triclinic bismuth indium gallium oxide BiIn28Ga3O48 [#2] was studied in DFT-r2SCAN, where its bulk modulus B equals 169 GPa. Within DFT-r2SCAN, hexagonal lutetium nickel phosphide LuNiP [#194] is found to have a bulk modulus B of 140 GPa.